Computed values

| crystal | system | method | remark | thermodynamic transition level ε(+1/0) relative to the valence band maximum of amorphous ZrO₂ [eV] |
|---|---|---|---|---|
| an O vacancy with added H near the interface of amorphous ZrO2 on amorphous Al2O3 | 0.1 Å into the amorphous Al2O3 from interface 1 | TASK | one site in one model; the defect moves or rebonds away from this site; includes a wider rearrangement of the stack; the same calculation in HSE06 missed its lab check | 3.63 |